HSE06 on r2SCAN geometries run on InGaZnO4 quenched into the amorphous state at 3 K ps⁻¹, In atom (neighbours O at 2.09, 2.11, 2.13, 2.18 and 2.23 Å; nearest metal Zn at 2.97 Å; 2.16 Å from the defect) at an O vacancy holding one H (charge 0; as H on metal; the missing O was bonded to 3 In; nearest metals In at 2.1 Å, In at 2.1 Å, In at 2.2 Å, Zn at 2.9 Å and Ga at 3.5 Å) (remark: not checked against measurements; a learned potential made the glass; it may ionize in a larger cell; this method's Ga and In couplings were 30 to 70% too small in two measured radicals; the isotropic part lacks core polarization; this form is never the stable one in HSE06) finished: ¹¹⁵In isotropic hyperfine coupling constant = 900 MHz, A_min(¹¹⁵In) (hyperfine principal value of smallest magnitude) = 866 MHz, ¹¹⁵In A-tensor principal value (middle by absolute value) = 867 MHz, principal ¹¹⁵In hyperfine coupling constant of greatest magnitude = 967 MHz